DFT results

| crystal | space group | system | functional | remark | change in relaxed work of separation per Sn atom (bulk-to-surface segregation energy, negative if embrittling) [eV] | relaxed (W_sep − W_sep,pure)/W_sep,pure [%] |
|---|---|---|---|---|---|---|
| Cu | Fm-3m | (111) cleavage through a layer of substitutional Sn on Cu sites, Sn coverage 2.01 atoms nm⁻² or 1 per 9 primitive 1×1 cells, no net cell charge, cleavage through a 2.06 Å interlayer gap | r²SCAN+rVV10 on r²SCAN geometries | the same calculation in r2SCAN missed its lab check | -1.56 | -13.5 |